Computed values

Formula  System  Functional  Remark  Reaction energy before product desorption, relative to the separated reactants [eV]
amorphous HfO<sub>2</sub> film surface with an areal OH density of 6.7/nm²  reaction HfCl4 → HfCl3* + Cl* at a full inhibitor layer of 1,2,4-triazole (bound by triazole + OH* → C2H2N3* + H2O; 4.2 per nm²), less one molecule per cell,, lateral cell area: 1.19 nm²  rev-vdW-DF2//r²SCAN+rVV10  not checked against measurements; one patch of a glass that a learned potential made  -1.23